| formula | space group | case | method | remark | result | measured |
|---|---|---|---|---|---|---|
| Cd2ZnS3 | P3m1 | - | PBE+D3(BJ) | - | calculated electronic band gap 1.26 eV | - |
| KTlTeCl6 | R-3m | 2 + 2 superlattice | LDA | - | theoretical density 4.210 g/cm³; mean nearest-neighbour distance 2.712 Å; unit-cell parameter a 6.879 Å; lattice parameter c 33.72 Å; average distance from Tl to its 12 nearest neighbors 3.441 Å; average distance from K to its 12 nearest neighbors 3.441 Å | - |
| ZrTiN2 | P4/mmm | 3 + 3 superlattice | PBE | - | theoretical density 6.316 g/cm³; mean nearest-neighbour distance 2.145 Å; unit-cell parameter a 3.148 Å; lattice parameter c 13.30 Å; average distance from Zr to its 6 nearest neighbors 2.252 Å; average distance from Ti to its 6 nearest neighbors 2.193 Å | - |
| TiMoS4 | P-6m2 | - | rSCAN | - | average DOS within approximately ±0.4 eV of the Fermi level 0.165 states/eV per atom | - |
| zinc-blende AlP | F-43m | - | SevenNet-0 (machine-learned potential) | - | K_0 86 GPa | bulk modulus = 95 GPa |
| SnZnSe2 | - | sheet, two layers, parallel, Se over Se | LDA | doubtful | VBM depth below vacuum 6.57 eV | - |
| Cd3ZnS2TeSe | Pm | 1 + 1 superlattice | PBEsol | doubtful: it includes the strain energy of another functional's geometry | formation enthalpy -0.55 eV per atom | - |
| TiSeS | P-3m1 | 4 + 4 superlattice | PBE+D3(BJ) | - | atomic volume 19.1 Å3/atom | - |
| Ga2NP | P3m1 | - | revPBE | doubtful: it includes the strain energy of another functional's geometry | formation enthalpy -0.08 eV per atom | - |
| V4C2AsP | P-6m2 | 1 + 1 superlattice | WC | doubtful: it includes the strain energy of another functional's geometry | formation enthalpy -0.68 eV per atom | - |
| MoTe2 | - | sheet | rev-vdW-DF2 | - | calculated direct band gap 1.125 eV | - |
| MoWS3Se | P3m1 | 1 + 1 superlattice | GW (G0W0@PBE) | doubtful | calculated electronic band gap 1.16 eV | - |